Simulation summary

| crystal | case | theory | remark | result |
|---|---|---|---|---|
| Si–C bond-breaking reaction of Si(OH)₃-CH₂SiH₃ (a cluster modeling SiC or SiCO) with F⁻ in water | 6 further explicit waters, etchant at 1 mol/L, associative path | LC-ωPBE-D3(BJ)/SMD//B3LYP-D4 | this method missed its lab check | free energy of the pre-reaction complex with respect to the isolated reactants at 25 °C 2.4 kJ mol⁻¹; Gibbs free energy change at 25 °C from the separated reactants to transition state 1 (Si-F bond-forming step) 51.9 kJ mol⁻¹; free energy of the adduct intermediate relative to the isolated reactants at 25 °C 40.5 kJ mol⁻¹; Gibbs free energy of TS2 (Si–C bond cleavage with H transfer) relative to the separated reactants at 25 °C 145.8 kJ mol⁻¹; product-complex free energy at 25 °C, referenced to the free reactants -59.8 kJ mol⁻¹ |
| the aqueous cleavage of the Si-H bond of SiH2(SiH3)-H (a cluster model of silicon) by OH⁻ | 3 further explicit waters, etchant at 1 mol/L, associative path | ωB97M-V/C-PCM//B3LYP-D4 | this method missed its lab check | free energy of the pre-reaction complex with respect to the isolated reactants at 25 °C 35.3 kJ mol⁻¹; Gibbs free energy change at 25 °C from the separated reactants to transition state 1 (Si-O bond-forming step) 43.0 kJ mol⁻¹; relative free energy ΔG of the adduct IM1 at 25 °C (separated reactants taken as zero) 29.5 kJ mol⁻¹; G(TS2) − G(separated reactants) for the Si–H bond-breaking step at 25 °C 62.9 kJ mol⁻¹; ΔG of the second intermediate vs. separated reactants (bond broken, new group bound to the center, 25 °C) 51.1 kJ mol⁻¹; product-complex free energy at 25 °C, referenced to the free reactants -61.9 kJ mol⁻¹ |
| the aqueous cleavage of the Sn-O bond of Sn(CH3)(OH)2-OSn(OH)2CH3 (a cluster model of a tin-oxo resist) by Cl⁻ | 3 further explicit waters, etchant at 1 mol/L, a path on which the metal first binds the new group | ωB97M-V/SMD//B3LYP-D4 | this method missed its lab check; includes the metal's uptake of water; the metal may hold too few waters; forms with a further bridge, which can be much lower, were left out | free energy of the pre-reaction complex with respect to the isolated reactants at 25 °C 6.1 kJ mol⁻¹; Gibbs free energy change from the separated reactants to the bond-intact intermediate bearing a new non-water ligand on the metal center at 25 °C -26.7 kJ mol⁻¹; G(TS2) − G(separated reactants) for the Sn–O bond-breaking step at 25 °C 5.6 kJ mol⁻¹; product-complex free energy at 25 °C, referenced to the free reactants -5.7 kJ mol⁻¹ |
| aqueous Si(OSiH₃)(OH)₂-OH + F⁻ reaction (Si–O cleavage, SiO₂ cluster model) | 3 further explicit waters, etchant at 1 mol/L, associative path | ωB97M-V/SMD//B3LYP-D4 | this method missed its lab check | free energy of the pre-reaction complex with respect to the isolated reactants at 25 °C 9.5 kJ mol⁻¹; Gibbs free energy change at 25 °C from the separated reactants to transition state 1 (Si-F bond-forming step) 46.9 kJ mol⁻¹; free energy of the adduct intermediate relative to the isolated reactants at 25 °C 23.8 kJ mol⁻¹; Gibbs free energy of TS2 (Si–O bond cleavage with 2 H transfers) relative to the separated reactants at 25 °C 78.6 kJ mol⁻¹; product-complex free energy at 25 °C, referenced to the free reactants 24.8 kJ mol⁻¹ |
| Si–C cleavage reaction of SiF₃-CH₂SiH₃ (a cluster modeling SiC or SiCO) with HF in water | 3 further explicit waters, etchant at 1 mol/L, associative path | PBE0-D3(BJ)/SMD//B3LYP-D4 | this method missed its lab check | free energy of the pre-reaction complex with respect to the isolated reactants at 25 °C 31.0 kJ mol⁻¹; ΔG at 25 °C from the separated reactants to the first transition state (Si–F bond formation with hydrogen transfer) 43.0 kJ mol⁻¹; free energy of the adduct intermediate relative to the isolated reactants at 25 °C 17.6 kJ mol⁻¹; Gibbs energy of the second transition state relative to the separated reactants (Si-O forms, Si-C breaks and 2 H transfers, 25 °C) 139.4 kJ/mol; product-complex free energy at 25 °C, referenced to the free reactants -55.1 kJ mol⁻¹ |
| the aqueous cleavage of the Si-Si bond of Si(OH)3-SiH3 (a cluster model of silicon) by OH⁻ | 4 further explicit waters, etchant at 1 mol/L, associative path | LC-ωPBE-D3(BJ)/SMD//B3LYP-D4 | this method missed its lab check | free energy of the pre-reaction complex with respect to the isolated reactants at 25 °C -19.6 kJ mol⁻¹; Gibbs free energy change at 25 °C from the separated reactants to transition state 1 (Si-O bond-forming step) 37.6 kJ mol⁻¹; free energy of the adduct intermediate relative to the isolated reactants at 25 °C 18.4 kJ mol⁻¹; free energy of the second transition state (Si–Si bond breaking with hydrogen transfer) with respect to the isolated reactants at 25 °C 35.2 kJ mol⁻¹; product-complex free energy at 25 °C, referenced to the free reactants -109.8 kJ mol⁻¹ |
| the aqueous cleavage of the Si-C bond of Si(OH)3-CH2SiH3 (a cluster model of SiC or SiCO) by HF2⁻ | no further explicit waters, etchant at 1 mol/L, associative path | ωB97M-V/C-PCM//B3LYP-D4 | this method missed its lab check; with so few waters the separated reactants lie too high, so the etchant seems too reactive | free energy of the pre-reaction complex with respect to the isolated reactants at 25 °C -2.3 kJ mol⁻¹; Gibbs free energy change at 25 °C from the separated reactants to transition state 1 (Si-F bond-forming step) 41.9 kJ mol⁻¹; free energy of the adduct intermediate relative to the isolated reactants at 25 °C 23.0 kJ mol⁻¹; Gibbs free energy of TS2 (Si–C bond cleavage with H transfer) relative to the separated reactants at 25 °C 121.8 kJ mol⁻¹; product-complex free energy at 25 °C, referenced to the free reactants -101.0 kJ mol⁻¹ |
| Ga–N bond cleavage in Ga(OH)₂(H₂O)-NHGa(OH)₂(H₂O) (GaN cluster model) by HO₂⁻ in aqueous solution with the anion's O–O bond left intact | 3 further explicit waters, etchant at 1 mol/L, a path on which the metal first binds the new group | ωB97M-V/SMD//B3LYP-D4 | this method missed its lab check; includes the metal's uptake of water; the metal may hold too few waters; forms with a further bridge, which can be much lower, were left out | free energy of the pre-reaction complex with respect to the isolated reactants at 25 °C -54.2 kJ mol⁻¹; ΔG at 25 °C from the separated reactants to the first transition state (Ga–O bond formation with hydrogen transfer) -12.3 kJ mol⁻¹; Gibbs free energy change from the separated reactants to the bond-intact intermediate bearing a new non-water ligand on the metal center at 25 °C -47.3 kJ mol⁻¹; G(TS2) − G(separated reactants) for the Ga–N bond-breaking step at 25 °C 17.1 kJ mol⁻¹; product-complex free energy at 25 °C, referenced to the free reactants -57.0 kJ mol⁻¹ |
| the aqueous cleavage of the Sc-O bond of Sc(OH)F(H2O)-OSc(OH)2(H2O) (a cluster model of Sc2O3) by water | 3 further explicit waters, in pure water, hydrolysis | PBE0-D3(BJ)/SMD//B3LYP-D4 | this method missed its lab check; includes the metal's uptake of water; the metal may hold too few waters; forms with a further bridge, which can be much lower, were left out | free energy of the pre-reaction complex with respect to the isolated reactants at 25 °C -43.4 kJ mol⁻¹; free energy barrier to Sc–O bond breaking measured from the isolated reactants at 25 °C -7.3 kJ mol⁻¹; product-complex free energy at 25 °C, referenced to the free reactants -27.3 kJ mol⁻¹ |
| aqueous cleavage of the Si-O bond of Si(CH3)-O at a corner of the cage Si4O6, whose other corners bear H (a cluster model of a low-k organosilicate) by HF with H3O⁺ | 3 further explicit waters, etchant at 1 mol/L, its parts already together, associative path | ωB97M-V/C-PCM//B3LYP-D4 | this method missed its lab check | free energy of the pre-reaction complex with respect to the isolated reactants at 25 °C 38.4 kJ mol⁻¹; free energy of the adduct intermediate relative to the isolated reactants at 25 °C 84.5 kJ mol⁻¹; Gibbs free energy of TS2 (Si–O bond cleavage with 2 H transfers) relative to the separated reactants at 25 °C 92.8 kJ mol⁻¹; product-complex free energy at 25 °C, referenced to the free reactants -50.5 kJ mol⁻¹ |
| aqueous GaF₂(H₂O)-OGa(OH)₂(H₂O) + OH⁻ reaction (Ga–O cleavage, Ga₂O₃ cluster model) | 3 further explicit waters, etchant at 1 mol/L, hydrolysis | r²SCAN-D4/SMD//B3LYP-D4 | this method missed its lab check; includes the metal's uptake of water; the metal may hold too few waters; forms with a further bridge, which can be much lower, were left out | free energy of the pre-reaction complex with respect to the isolated reactants at 25 °C -80.2 kJ mol⁻¹; free energy barrier to Ga–O bond breaking measured from the isolated reactants at 25 °C -51.4 kJ mol⁻¹; product-complex free energy at 25 °C, referenced to the free reactants -61.7 kJ mol⁻¹ |
| aqueous Si(OH)₃-H + OH⁻ reaction (Si-H bond broken) | 3 further explicit waters, etchant at 1 mol/L, associative path | ωB97M-V/C-PCM//B3LYP-D4 | this method missed its lab check | free energy of the pre-reaction complex with respect to the isolated reactants at 25 °C -12.0 kJ mol⁻¹; Gibbs free energy change at 25 °C from the separated reactants to transition state 1 (Si-O bond-forming step) 31.2 kJ mol⁻¹; relative free energy ΔG of the adduct IM1 at 25 °C (separated reactants taken as zero) 5.7 kJ mol⁻¹; G(TS2) − G(separated reactants) for the Si–H bond-breaking step at 25 °C 34.4 kJ mol⁻¹; ΔG of the second intermediate vs. separated reactants (bond broken, new group bound to the center, 25 °C) -4.4 kJ mol⁻¹; Gibbs free energy of TS3 (H transfer) relative to the separated reactants at 25 °C 3.4 kJ mol⁻¹ |
| oxidation of the Ge–H bond in the SiGe cluster model Ge(SiH₃)F₂–H by H₂O₂ in aqueous solution | 3 further explicit waters, etchant at 1 mol/L, multistep oxidation | LC-ωPBE-D3(BJ)/SMD//B3LYP-D4 | this method missed its lab check | free energy of the pre-reaction complex with respect to the isolated reactants at 25 °C 25.3 kJ mol⁻¹; free energy of the adduct intermediate relative to the isolated reactants at 25 °C 45.7 kJ mol⁻¹; ΔG(TS2) vs. separated reactants (H–O forming, Ge–H and O–O breaking, 25 °C) 154.0 kJ mol⁻¹; product-complex free energy at 25 °C, referenced to the free reactants -361.6 kJ mol⁻¹ |
| the aqueous cleavage of the Si-O bond of Si(OH)3-OCH3 (a cluster model of deposited SiO2) by water | 3 further explicit waters, in pure water, associative path | ωB97M-V/C-PCM//B3LYP-D4 | this method missed its lab check | free energy of the pre-reaction complex with respect to the isolated reactants at 25 °C 8.7 kJ mol⁻¹; Gibbs free energy change at 25 °C from the separated reactants to transition state 1 (Si-O bond-forming step) 55.6 kJ mol⁻¹; relative free energy ΔG of the adduct IM1 at 25 °C (separated reactants taken as zero) 56.8 kJ mol⁻¹; Gibbs energy ΔG at 25 °C of transition state 2 (3 hydrogen transfers) referenced to infinitely separated reactants 97.8 kJ mol⁻¹; free energy of intermediate 2 (an adduct) with respect to the isolated reactants at 25 °C 54.6 kJ mol⁻¹; ΔG‡ for Si-O bond cleavage via TS3 measured from the separated reactants at 25 °C 56.8 kJ mol⁻¹ |
| aqueous Si–N bond cleavage in Si(NHSiH₃)₂(OH)-NHSiH₃ (Si3N4 cluster model) by H2O with the assistance of HF | 3 further explicit waters, etchant at 1 mol/L, associative path | ωB97M-V/C-PCM//B3LYP-D4 | this method missed its lab check | free energy of the pre-reaction complex with respect to the isolated reactants at 25 °C 26.7 kJ mol⁻¹; Gibbs free energy change at 25 °C from the separated reactants to transition state 1 (Si-O bond-forming step) 66.3 kJ mol⁻¹; free energy of the adduct intermediate relative to the isolated reactants at 25 °C 56.9 kJ mol⁻¹; product-complex free energy at 25 °C, referenced to the free reactants -16.7 kJ mol⁻¹ |
| the aqueous oxidation of the Si-C bond of Si(OH)3-CH2SiH3 (a cluster model of SiC or SiCO) by H2SO5 | 3 further explicit waters, etchant at 1 mol/L, its parts already together, multistep oxidation | ωB97M-V/SMD//B3LYP-D4 | this method missed its lab check | free energy of the pre-reaction complex with respect to the isolated reactants at 25 °C 13.8 kJ mol⁻¹; free energy of TS1 with respect to the isolated reactants at 25 °C (Si–O formation with 2 H transfers) 61.1 kJ mol⁻¹; free energy of the adduct intermediate relative to the isolated reactants at 25 °C 56.7 kJ mol⁻¹; product-complex free energy at 25 °C, referenced to the free reactants -306.6 kJ mol⁻¹ |